Simulation summary

When the reaction O-H* + MoO2Br2 → O-MoOBr2(OH)* on a-Ta2O5 slab with 4.7 surface OH per nm² (A = 1.27 nm² per cell) is calculated with ωB97M-V//r²SCAN+rVV10 (remark: r2SCAN+rVV10 missed its lab check on barriers; a higher saddle may lie on the way; one patch of a glass that a learned potential made; other bonds change too; the slab has a lower form), the ETS relative to the separated reactants is -1.07 eV.

When N on O's site next to N on O's site in alpha-quartz SiO2 in P3221 (charge -1, spin 1/2, about C1 symmetry, nucleus: Si with 1 N at 1.63 Å and 3 O at 1.64 to 1.65 Å, 3.56 Å from the atom with the most spin) is calculated with DD-PBE0 on HSE06 geometries (remark: HSE06, which gave the structure, may spread the hole too far; the isotropic part lacks core polarization), the ²⁹Si a_iso is 13.8 MHz and the axial component b of the ²⁹Si hyperfine tensor (A∥ = a + 2b) is -1.67 MHz.

We ran LAK on r²SCAN geometries on an O atom (bonded to 1 In and 2 Zn at 1.89 to 2.11 Å) in amorphous InGaZnO4 (defect-free, quenched sample 4) (remark: such values missed their lab check; a learned potential made the glass) and found that its ¹⁷O quadrupole coupling constant (C_Q) is 4.41 MHz.

When the vacancy–F complex (V_{In}–F_{O}) in bixbyite In2O3 (charge -1, spin 1/2, on the In site with 6 O at a mean 2.19 Å, about C1 symmetry, nucleus: In with 6 O at 2.11 to 2.27 Å, 2.27 Å from the atom with the most spin) is calculated with hybrid DFT (HSE06) (remark: this charge is never the stable one; the sign means little, as η is near 1), the ¹¹⁵In nuclear quadrupole coupling constant is -203 MHz and the asymmetry parameter η is 0.94.

When the gas-phase reaction Lu(NEtMe)3 → Lu(NHMe)(NEtMe)2 + C2H4 is calculated with r²SCAN-D4//PBE0-D3(BJ) (remark: not checked against measurements), the molar enthalpy of reaction, Δ_rH_m, at 298 K is 93.4 kJ mol⁻¹.

When Ti(CH3CH(CH3)O)2 adsorbed on Al-terminated γ-TiAl(110) is calculated with rev-vdW-DF2, the nearest-neighbor distance from adsorbate Ti to surface Ti is 2.60 angstrom, the nearest surface Al distance from adsorbate Ti is 2.79 angstrom, the nearest surface Al distance from adsorbate O is 1.92 angstrom, the carbon–carbon bond length in the adsorbate is 1.52 angstrom, the Ti–O bond length in the adsorbate is 1.98 angstrom and the C–O bond length in the adsorbate is 1.45 angstrom.

We ran r²SCAN + T-matrix and Boltzmann transport on a substitutional Fe impurity at the C site in 4H-SiC (4H phase, quasicubic C site, charge-neutral, Fe displaced into an interstitial–vacancy-like configuration, defect density 1e20 cm⁻³, direction-averaged) (remark: this method missed its lab check) and found that its lattice thermal conductivity at room temperature with defect scattering from the mass difference only is 237 W m-1 K-1 and its lattice thermal conductivity at room temperature with defect scattering from force-constant changes only is 189 W m-1 K-1.

We ran r²SCAN ΔSCF on r²SCAN+rVV10 geometries on a C atom (in CH3AlCl; bonded to 3 H and Al) of reacted AlMe2Cl (split into CH3AlCl2 (with Cl from the slab, with no bond to the surface) and CH3 (on Si)) on Cl-covered Si(100)-p(2×1) with all dimers doubly occupied (one Cl per dimer Si) (0.85 nm⁻² coverage) (remark: its lab check passed, but had no case like this; other products may be lower) and found that its C 1s XPS peak position on a binding-energy scale zeroed at the adsorbate-free surface's vacuum level and calibrated with one measured line is 289.04 eV.

When H_i defect in amorphous In-Ga-Zn oxide, cation ratio In:Ga:Zn = 2:2:1 is calculated with HISS (remark: a learned potential made the glass; not checked against measurements), the standard deviation over sites of the (+1/-1) transition level (only hydride configurations counted for charge -1) is 0.27 eV.

When tetrakis(ethylmethylamido)hafnium adsorbed on a full inhibitor layer of aniline (bound by aniline → C6H6N* + ½ H2; 1.9 per nm²) on bare Ru(0001) (1.57 nm² cell) is calculated with optB88-vdW//r²SCAN+rVV10 (remark: not checked against measurements), the adsorption energy for molecular (undissociated) adsorption, negative if favorable is -1.37 eV.

We ran transition-state theory on ωB97M-V//r²SCAN+rVV10 on (cyclopentadienyl)tris(dimethylamido)zirconium adsorbed on amorphous Si3N4 film surface with NH2 and NH site densities of 4.3 and 4.3 nm⁻², respectively (lateral cell area 1.16 nm², under 10 Pa of gas) (remark: not checked against measurements; one patch of a glass that a learned potential made; the slab has a lower form) and found that its log10 of the fractional coverage of physisorbed or chemisorbed intact molecules in equilibrium with the gas at 250 °C, not counting reactions is -4.3.

When the wet-etch reaction in which aqueous F⁻ breaks the Si-H bond of a Si(GeH3)2F-H cluster modeling SiGe (3 additional explicit water molecules, 1 M etchant, associative mechanism) is calculated with r²SCAN-D4/SMD//B3LYP-D4 (remark: this method missed its lab check), the overall free-energy barrier ΔG‡ (25 °C, largest climb from the reactants or any earlier minimum) is 76.1 kJ mol⁻¹ and the common logarithm of the transition-state theory (TST) rate per bond per second in 1 molar etchant at 25 °C is -0.5.

We ran DFT-PBEsol on the (011) twin boundary in m-HfO2 (remark: not checked against measurements; may depend on the cell's size) and found that its GB energy is 0.677 J m-2.

When an isolated pair of neutral Kr and In atoms (lowest electronic state found, spin-unrestricted) is calculated with scalar-relativistic r²SCAN, the net number of unpaired electrons at 3.5 Å is 1.

We ran r²SCAN+rVV10 on the reaction Mo(NMe2)4 → C8H23MoN4* + H* (by C-H scission; Mo(NMe2)4 = tetrakis(dimethylamido)molybdenum) on clean Cu(111) surface (A = 0.88 nm² per cell) (remark: crowded by its periodic images) and found that its dTS(C–H) of the bond cleaved in the reaction is 1.58 angstrom, its lower limit on the imaginary-mode wavenumber at the TS is 848 1/cm and its zero-point vibrational energy (ZPVE) correction to the transition-state energy vs separated reactants is -0.13 eV.

When gaseous HfF4(CO) (name: carbonyltetrafluorohafnium) is calculated with binary-encounter-Bethe (BEB) theory on Hartree-Fock orbitals with an ωB97M-V threshold (remark: not checked against measurements; its ionization threshold is unsure; Hartree-Fock's electronic state may differ from DFT's), the Maxwell-averaged electron ionisation rate coefficient ⟨σv⟩ at Te = 2 eV is 1.2e-17 m³/s, the Maxwell-averaged electron ionisation rate coefficient ⟨σv⟩ at Te = 3 eV is 2.6e-16 m³/s, the Maxwell-averaged electron ionisation rate coefficient ⟨σv⟩ at Te = 5 eV is 3.6e-15 m³/s and the Maxwell-averaged electron ionisation rate coefficient ⟨σv⟩ at Te = 10 eV is 3.3e-14 m³/s.